First-principles data

- amorphous HfO2 capacitor with TaN(001) electrodes and 4.8 excess O atoms per nm², interstitial O (2.2 Å into the amorphous HfO2 from the electrode's outer plane; nearest its centre are O at 0.0 Å, Ta at 2.0 Å and Hf at 2.0 Å) in a stack: PBEsol on r2SCAN geometries (remark: atoms' shifts narrowly missed their lab check; one small model of the interface; the stack has a lower, rebuilt form) initial-state Ta 4f XPS shift produced by the defect at a single atomic site 3.4 Å from its center 0.10 eV, initial-state N 1s XPS shift produced by the defect at a single atomic site 3.6 Å from its center -0.01 eV, initial-state Ta 4f XPS shift produced by the defect at a single atomic site 3.6 Å from its center 0.08 eV